Simulation summary

SiH3SiHSiH3* dissociation to SiH3SiH* + SiH3* on Si-terminated WSi2(112) (tetragonal phase) by harmonic transition-state theory on r2SCAN+rVV10//rev-vdW-DF2 (remark: the same calculation in rev-vdW-DF2 missed its lab check on barriers; no saddle, as the path falls straight to the products) => log10 of the forward rate constant in s⁻¹ (200 °C) 7.9, log10 of the forward rate constant in s⁻¹ (300 °C) 8.6, log10 of the forward rate constant in s⁻¹ (400 °C) 9.1, log10 of the backward rate constant in s⁻¹ (300 °C, per site at unit coverages) 2.8
reaction Ir(CH2CHCH2)(CO)* → Ir(CO)* + CH2CHCH2* on Si-terminated IrSi(011) (axes b < a < c) by harmonic transition-state theory on RPBE//rev-vdW-DF2 => log10 of the forward rate constant in s⁻¹ (200 °C) 9.2, log10 of the forward rate constant in s⁻¹ (300 °C) 9.8, log10 of the forward rate constant in s⁻¹ (400 °C) 10.3, log10 of the backward rate constant in s⁻¹ (300 °C, per site at unit coverages) 9.8
CH2OH(ads) → CHOH(ads) + H(ads) on CoSi(100) with mixed Co/Si termination by harmonic transition-state theory on RPBE//rev-vdW-DF2 => log10 of the forward rate constant in s⁻¹ (200 °C) 9.3, log10 of the forward rate constant in s⁻¹ (300 °C) 10.0, log10 of the forward rate constant in s⁻¹ (400 °C) 10.6, log10 of the backward rate constant in s⁻¹ (300 °C, per site at unit coverages) 11.7
the reaction CH2CHO* + O* → CH2CO* + OH* on Mo(110) by harmonic transition-state theory on rev-vdW-DF2 (remark: this method missed its lab check on barriers) => log10 of the forward rate constant in s⁻¹ (200 °C, per site at unit coverages) -2.9, log10 of the forward rate constant in s⁻¹ (300 °C, per site at unit coverages) -0.1, log10 of the forward rate constant in s⁻¹ (400 °C, per site at unit coverages) 1.9, log10 of the backward rate constant in s⁻¹ (300 °C, per site at unit coverages) 7.0
loss of one O atom from adsorbed CH3CCHC(CH2)O to the surface, forming CH3CCHCCH2* and O*, on Si-terminated NiSi2(111) by harmonic transition-state theory on optB88-vdW//rev-vdW-DF2 (remark: the same calculation in rev-vdW-DF2 missed its lab check on barriers; the barrier may be too low, as DFT didn't follow the whole path) => log10 of the forward rate constant in s⁻¹ (200 °C) 5.0, log10 of the forward rate constant in s⁻¹ (300 °C) 6.5, log10 of the forward rate constant in s⁻¹ (400 °C) 7.6, log10 of the backward rate constant in s⁻¹ (300 °C, per site at unit coverages) 5.8
the reaction SiH3SiHSiH3* → SiH3SiH* + SiH3* on Si-terminated MnP-type RhSi(011) (axes b < a < c) by harmonic transition-state theory on rev-vdW-DF2 (remark: this method missed its lab check on barriers; an adsorbate has partly split) => log10 of the forward rate constant in s⁻¹ (200 °C) 8.3, log10 of the forward rate constant in s⁻¹ (300 °C) 9.2, log10 of the forward rate constant in s⁻¹ (400 °C) 9.9
H2* + Cl* → HCl* + H* on Ir(111) by harmonic transition-state theory on optB88-vdW//rev-vdW-DF2 (remark: the same calculation in rev-vdW-DF2 missed its lab check on barriers; only an estimate, as no saddle converged) => log10 of the forward rate constant in s⁻¹ (200 °C, per site at unit coverages) 7.0, log10 of the forward rate constant in s⁻¹ (300 °C, per site at unit coverages) 7.5, log10 of the forward rate constant in s⁻¹ (400 °C, per site at unit coverages) 7.8, log10 of the backward rate constant in s⁻¹ (300 °C, per site at unit coverages) 11.4
CH3CH* → CH3* + CH* on Ru(10-11) by harmonic transition-state theory on rev-vdW-DF2 (remark: this method missed its lab check on barriers) => log10 of the forward rate constant in s⁻¹ (200 °C) 3.1, log10 of the forward rate constant in s⁻¹ (300 °C) 4.8, log10 of the forward rate constant in s⁻¹ (400 °C) 6.0, log10 of the backward rate constant in s⁻¹ (300 °C, per site at unit coverages) -3.9